Simulation summary

Compound & Symmetry & Case & Method & Calculated energy gap [eV] \\
\hline
PbNiO3 & R3c & - & DFT-HSE06 & 1.20 \\
Ta2AsTe2 & R-3m & - & DFT-PBEsol & 0.00 \\
LaY2AlO6 & Cmc21 & - & DFT-HSE06 & 6.01 \\
LiFe(O2)2 & P42/n & - & DFT-HSE06 & 3.21 \\
Nb4C3N & P63/mmc & - & DFT-r2SCAN & 0.00 \\
Cd5InSb2As3 & Cc & - & HSE06+D3 & 0.31 \\
LiCoPd2Be2 & P4/mmm & - & DFT-r2SCAN & 0.00 \\
ZnAuF3 & Pbca & - & DFT-r2SCAN & 0.86 \\
Ba2SrGe2 & Pm & no spin & DFT-r2SCAN & 0.00 \\
Ag2TaSbO6 & Imma & - & DFT-HSE06 & 2.71 \\
Th3Ni3Bi4 & R3m & - & DFT-HSE06 & 0.00 \\
FePd2Se2 & Ibam & - & DFT-PBEsol & 0.00 \\